Computed values

formula; case; theory; ionization energy [eV]
As2Se3; free-standing 2D crystal, isotropic in-plane strain of +1.6%; HSE06@PBE; 5.72
ZrSnN2Cl2; sheet, +2% biaxial strain in its plane; GGA-PBEsol; 7.07